Simulation summary

one sulfur atom introduced into the amorphous MoN structure (in one cell, at the most stable site, with nearby atoms Mo 2.32, Mo 2.41, Mo 2.53, Mo 2.58, N 2.63, N 2.64 Å away, without zero-point energy) was studied in PBEsol on rescaled r2SCAN geometries (remark: not checked against measurements; a cell of the glass isn't fully settled; a most stable site has a host atom moved to another place, and a lower one may have been missed; a learned potential made the glass), where its energy of solution per solute atom at the most favorable site with respect to gas-phase triplet S2 equals -2.17 eV.
the ligand-exchange pathway from ScHBr2 + BH3 to ScH2Br + BH2Br in the gas phase was studied in collision-limit rate theory on CCSD(T)//ωB97X-D3(BJ) (remark: not checked against measurements; no saddle was found, and the real rate may be far lower; the pair may be trapped as a complex), where its log10 of the upper-bound bimolecular rate constant in cm³/(molecule·s) at 100 °C (high-pressure limit) equals -29.0, its log10 of the upper-bound bimolecular rate constant in cm³/(molecule·s) at 200 °C (high-pressure limit) equals -24.6, its log10 of the upper-bound bimolecular rate constant in cm³/(molecule·s) at 300 °C (high-pressure limit) equals -21.7 and its log10 of the upper-bound bimolecular rate constant in cm³/(molecule·s) at 400 °C (high-pressure limit) equals -19.7.
NO adsorbed on Ru(0001) precovered with 0.6 cymene per nm² (1.59 nm² cell, cymene: p-cymene) was studied in r2SCAN+rVV10//rev-vdW-DF2 (remark: the same calculation in rev-vdW-DF2 missed its lab check on clean surfaces), where its chemisorption or physisorption energy (negative if bound) equals -3.01 eV.
Within LAK on r2SCAN geometries, an O atom (bonded to 1 Ga and 3 Zn; 3.49 Å from the defect) at an O vacancy (charge +2; the missing O was bonded to 2 Ga and 2 Zn; nearest metals Ga at 2.1 Å, Zn at 2.2 Å, Zn at 2.5 Å, Ga at 2.6 Å and Ga at 3.4 Å) in a-InGaZnO (In:Ga:Zn = 1:2:1) (remark: such values missed their lab check; a learned potential made the glass; the sign means little, as η is near 1) is found to have a nuclear quadrupole coupling constant C_Q of ¹⁷O of -1.82 MHz.
Rhodium substituting for titanium in rhombohedral barium titanate (best-case growth conditions for incorporation, μ_Rh = -0.9 eV and μ_Ti = -8.59 eV with the elemental standard states as zero) was studied in r2SCAN with HSE06 band edges (remark: not checked against measurements), where its formation energy E_f of the defect with charge +2 for a Fermi level at the top of the valence band equals -2.09 eV, its formation energy E_f of the defect with charge +1 for a Fermi level at the top of the valence band equals -1.06 eV, its formation energy E_f of the defect with charge 0 for a Fermi level at the top of the valence band equals 0.34 eV, its formation energy E_f of the defect with charge -1 for a Fermi level at the top of the valence band equals 1.92 eV, its formation energy E_f of the defect with charge -2 for a Fermi level at the top of the valence band equals 5.32 eV and its defect formation energy E^f for a mid-gap Fermi level equals -0.06 eV.
The magnesium-magnesium pair (Mg(Al)–Mg(Al)) in theta-alumina (charge +1, spin 3/2, on the Al site with 4 O at a mean 1.77 Å and the Al site with 6 O at a mean 1.93 Å, about C1 symmetry, nucleus: Mg with 4 O at 1.85 to 1.93 Å, part of the defect, 1.91 Å from the atom with the most spin) was studied in HSE06, where its ²⁵Mg nuclear quadrupole coupling constant equals -11.0 MHz, its η_EFG equals 0.42, its Voronoi spin population of the atom equals -0.008 electrons, its spin-up minus spin-down s occupation in the atom's PAW sphere equals -0.004 electrons and its p-projected spin magnetization within the atom's PAW sphere equals -0.004 electrons.
One impact of a neutral 25 eV Ar atom on Si(100)-(2×1), with one H on each dimer atom, after 3.4 exchanges per nm² of H for F (incident along the normal, on a line that passes 1.44 Å from F 1.5 Å above the top and 1.75 Å from Si at the top, slab at 0 K, at the moment of the greatest force on the projectile) was studied in r2SCAN molecular dynamics (remark: one trajectory, not a mean), where its force felt by the impacting particle equals 14.5 eV/Å, its nearest-neighbour projectile–Si separation d_NN equals 1.83 Å, its projectile position along the inward surface normal, with the highest host atom as zero equals -0.10 Å and its E_kin of the projectile equals 11.68 eV.
Within PBEsol ΔSCF on r2SCAN+rVV10 geometries, a C atom (bonded to 3 H and Si) of intact adsorbed SiMeCl3 on bare TiN (100) substrate (coverage 0.86 × 10¹⁴ cm⁻²) (remark: its lab check passed, but had no case like this; at best metastable, as a reacted form is lower) is found to have a C 1s binding energy (referenced to the Fermi level, calibrated to one measured line) of 284.99 eV.
Cadmium substituting for zinc in zinc oxide (charge state q = 0) was studied in PBEsol (partly with r2SCAN force constants) + T-matrix (remark: not checked against measurements), where its lowest resonance frequency of phonon scattering from scattering phase shifts, sharp and broad resonances alike equals 2.1 THz.
A Ga atom (with a share of the trapped electrons; neighbours O at 1.90, 1.93 and 2.05 Å; nearest metal Ga at 2.49 Å; 1.74 Å from the defect) at an O vacancy (charge 0; the missing O was bonded to 3 Ga; nearest metals Ga at 1.5 Å, Ga at 1.7 Å, Ga at 2.4 Å, Ga at 3.1 Å and Ga at 3.4 Å) in amorphous ternary oxide containing gallium and zinc in a mole ratio of 5 to 1 was studied in LAK ΔSCF on r2SCAN geometries (remark: not checked against measurements; a learned potential made the glass), where its XPS chemical shift ΔE_b of the Ga 2p level relative to its mean in the defect-free film equals -0.26 eV.
Within LAK, Nb7B4C4 (Immm) (r2SCAN-optimized geometry with lattice parameters a < b < c) is found to have a Sharvin conductance per unit area through the (001) plane of 0.158 ×10¹⁵ S/m², a Sharvin conductance per unit area through the (100) plane of 0.473 ×10¹⁵ S/m², a Sharvin conductance per unit area through the (010) plane of 0.422 ×10¹⁵ S/m², a Sharvin conductance per unit area through the (110) plane of 0.431 ×10¹⁵ S/m², a Sharvin conductance per unit area through the (101) plane of 0.471 ×10¹⁵ S/m² and a Sharvin conductance per unit area through the (011) plane of 0.421 ×10¹⁵ S/m².
An N atom (bonded to H and 2 C, and to Ti of the surface) of intact adsorbed HNMe2 on hydroxylated anatase TiO2(001), with 4.7 terminal OH per nm² (coverage 0.78 per nm²) was studied in PBEsol ΔSCF on r2SCAN+rVV10 geometries (remark: not checked against measurements; the real surface's full reconstruction is left out; at best metastable, as a reacted form is lower), where its N 1s core-level shift with respect to N with H and 2 C neighbors in free HNMe2 equals 0.52 eV.
The fluorine-cadmium pair (F(N)–Cd(Ga)) in gallium nitride (charge 0, spin 1/2, about C1 symmetry, nucleus: F with 2 Ga at 1.96 Å and 1 Cd at 2.36 Å, part of the defect, 2.48 Å from the atom with the most spin) was studied in DD-PBE0 on HSE06 geometries (remark: this charge is never the stable one), where its ¹⁹F isotropic hyperfine interaction A_iso equals 1544 MHz, its axial component b of the fluorine-19 hyperfine interaction (A∥ = a_iso + 2b) equals 85.8 MHz and its Voronoi spin population of the atom equals 0.123 electrons.
Within r²SCAN, a Ga atom (neighbours O at 1.83, 1.83 and 1.84 Å; H at 1.60 Å; nearest metal Ga at 3.10 Å; 1.6 Å from the defect) at an O vacancy holding one H (charge +1; as H on metal; the missing O was bonded to 1 In and 2 Ga; nearest metals Ga at 1.7 Å, In at 2.0 Å, Ga at 2.6 Å, Ga at 3.3 Å and In at 3.4 Å) in amorphous ternary oxide containing indium and gallium in a mole ratio of 1 to 2 (remark: not checked against measurements; a learned potential made the glass; without the cell's charged background, about 0.2 eV higher per unit of positive charge; with the core hole its sign may differ) is found to have an initial-state Ga 1s core-level shift (CLS) from the mean Ga binding energy in the defect-free film of 0.32 eV and a ΔE_B(Ga 1s, initial state) with respect to the same site in the defect-free cell of 0.44 eV.
near-interface N_O in an a-Al2O3/a-InGaZn4O7 stack (at a depth of 6.4 Å in amorphous InGaZn4O7 from interface 1) was studied in r²SCAN (remark: one site in one model; a metastable level in HSE06; the glass itself may hold the carrier; includes a wider rearrangement of the stack; the same calculation in HSE06 missed its lab check), where its E_t − E_v (+3/+2), a-InGaZn4O7 equals 0.42 eV.
Within r2SCAN+rVV10, AlN with dual cation substitution by Zn (4.17%) and Sn (4.17%) in the layered-hexagonal (h-BN-type) phase, layers held planar (fully relaxed Al44Zn2Sn2N48 supercell, one special quasi-random structure) is found to have a Q_Bader(Al), mean of 2.53 e, a Q_Bader(Zn), mean of 1.16 e, a Q_Bader(Sn), mean of 2.20 e and a Q_Bader(N), mean of -2.46 e.